gas-phase dissociative ionization e⁻ + Mg(NH2)(NEt2) → Mg(NEt2)⁺ (rearranged) + NH2 + 2 e⁻
functional: CCSD(T)//ωB97X-D3(BJ)
remark: not checked against measurements
thermochemical reaction threshold ΔE(0 K): 10.21 eV

Rh(cyclo[CCHCHCHCH]) adsorbed on Al/Rh-terminated RhAl(110) precovered with 3.0 Cl per nm², in-plane cell area 1.01 nm²
functional: optB88-vdW//rev-vdW-DF2
remark: the same calculation in rev-vdW-DF2 missed its lab check on clean surfaces; it binds differently on the clean surface
adsorption energy difference from the bare surface (positive if weaker): -0.30 eV

non-crystalline In–Ga–Zn oxide with [In]:[Ga]:[Zn] = 5:1:3, In atom (bonded to 6 O; 3.95 Å from the defect) at an O vacancy holding one H (charge +1; as H on metal; the missing O was bonded to 2 In and 2 Zn; nearest metals Zn at 1.8 Å, In at 2.2 Å, In at 2.2 Å, Zn at 2.9 Å and Zn at 3.5 Å)
functional: r2SCAN meta-GGA
remark: such values missed their lab check, which had only other elements; a learned potential made the glass
¹¹⁵In quadrupolar coupling constant C_Q: -137 MHz
electric field gradient asymmetry parameter: 0.76

4H-SiC, N–C complex (N_C–C_Si), 4H polytype, charge 0, Cs symmetry, atom: the defect's C, with 3 C as neighbours
functional: r2SCAN meta-GGA
largest eigenvalue of the on-site force-constant matrix (all other atoms held fixed): 27.4 eV/Å²
on-site IFC (intermediate axis, other atoms fixed): 27.3 eV/Å²
lowest eigenvalue of the single-atom Hessian (all other atoms frozen): 9.91 eV/Å²

atomic Cl adsorbed on Si-terminated CoSi2(111) precovered with 3.4 acac per nm², 1.49 nm² cell, acac: acetylacetonate
functional: rev-vdW-DF2
remark: this method missed its lab check on clean surfaces; the surface itself rearranges; the layer has a lower arrangement that the search missed
chemisorption or physisorption energy (negative if bound): -4.05 eV

BN, B knock-on, hexagonal BN structure, bonded to 3 N, 192-atom cell at 0 K, at r2SCAN+rVV10's lattice, kicked about 3° off [11-20], 33° from pointing at a bonded neighbour, on a line that passes 0.1 Å from the B atom 2.5 Å ahead, one trajectory after a recoil of 81 eV
functional: r2SCAN molecular dynamics
potential energy increase ΔU with respect to the ideal lattice after 257.54 fs: 22.10 eV

interfacial Mg in Mo(110)/bcc Ta(110) matched in a coincidence cell, 1 solute per 0.63 nm², 9:8 surface unit cell match, twist angle 19.5°, Ta strain 1.1% and 1.1%
functional: RPBE
remark: not checked against measurements; an idealized interface, with no sites tried inside the Ta; an atom of the conductor has entered the other material
segregation energy at the preferred site with respect to the substitutional position in bulk Mo (negative = exothermic): 0.14 eV

β-Si3N4(0001) functionalized with NH2 at 6.0/nm² and NH at 6.0/nm², band of the N-H stretch of hydrogen-bonded NH2 bonded to Si (the lower in wavenumber of 2 such; one mode per cell) at the reacting site before the step N-H* + N-Hf(NH2)3* → (N)2Hf(NH2)2* + NH3 (earlier: HfCl4 binds at N-H and loses Cl as HCl, then NH3 replaces the grafted group's Cl with NH2, releasing HCl (three times)), in-plane cell area of 1.5 nm²
functional: DFT (PBEsol)
remark: not checked against measurements; rough, from few k-points
infrared band strength per cell, summed over the two in-plane axes: 550 km/mol